DFT results

Task: estimate the HSE06 hybrid DFT result for orthorhombic CaO5Ti2 (space group No. 62).
Answer: total magnetic moment per atom 0.00 μB/atom

Q: What does r2SCAN meta-GGA give for trigonal Ga2N9Ta3W3 (space group No. 157)?
A: The calculated energy band gap is 0.00 eV.